Calculated properties

orthorhombic Ga4SnSb2Te (Fmm2, No. 42), ε_biax = +2.4% in the (001) plane | DFT-r2SCAN | distance from tin to the furthest atom in its first coordination sphere: 2.630 angstrom | strain along the (001) plane normal: -2.083 %
monoclinic SnF4 (C2/c, No. 15), external pressure of 3 GPa | HSE06+D3 | distance from tin to the furthest atom in its first coordination sphere: 2.099 angstrom | volume change: -6.311 %
Cu2SnGeO6 (Pmm2), -0.5% biaxial strain in the (001) plane | r²SCAN+D3(BJ) | distance from tin to the furthest atom in its first coordination sphere: 1.982 angstrom | strain along the (001) plane normal: 0.393 %
orthorhombic Pb2ZrSnO6 (Pmm2, No. 25), ε_biax = -1% in the (001) plane | DFT-HSE06 | distance from tin to the furthest atom in its first coordination sphere: 2.107 angstrom | strain along the (001) plane normal: 0.835 %
monoclinic Cd2Sn2PSb3 (C2, No. 5), ε_biax = -1.2% in the (001) plane | DFT-r2SCAN | distance from tin to the furthest atom in its first coordination sphere: 2.838 angstrom | strain along the (001) plane normal: 1.139 %
orthorhombic Fe5Sn2Si (Cmmm, No. 65), uniaxial strain ε = +1.5% along [010] | DFT-PBEsol (remark: not the ground state) | distance from tin to the furthest atom in its first coordination sphere: 3.097 angstrom | average transverse strain: -0.602 %
orthorhombic Ba2RhPdSn4 (Amm2, No. 38) | DFT-r2SCAN | distance from tin to the furthest atom in its first coordination sphere: 3.165 angstrom
monoclinic Sn7S2Se2Te3 (C2/m, No. 12), uniaxial strain ε = -1.5% along [100] | DFT-PBEsol | distance from tin to the furthest atom in its first coordination sphere: 3.152 angstrom | average transverse strain: 0.272 %
triclinic Sn6H16O4P2 (P-1, No. 2), ε_biax = -0.75% in the (100) plane | HSE06+D3 | distance from tin to the furthest atom in its first coordination sphere: 1.714 angstrom | strain along the (100) plane normal: 0.630 %